Simulation summary

Sc2Pt3Si2 in Pbam, wavelength: 633, thickness: 10
functional: r²SCAN, from the optical spectrum
plasma frequency ωp of the free electrons: 1.92 eV